silicon, point defect Ru_{i}, charge 0, spin 1, about Td symmetry, nucleus: Si with 4 Si at 2.35 to 2.36 Å, 4.73 Å from the atom with the most spin, mean of 4 alike by DD-PBE0 on HSE06 geometries (remark: the isotropic part lacks core polarization) → ²⁹Si a_iso 1.02 MHz, anisotropic ²⁹Si hyperfine constant b (A∥ = a + 2b) -0.12 MHz